First-principles data

At the r2SCAN level, PdAu₃Al₄ in Cc, monoclinic (remark: doubtful: the cell and its end members may not have kept one structure) shows a ΔH_mix relative to AuAl (Pnma) and PdAl (Pnma) of -31.34 meV/atom.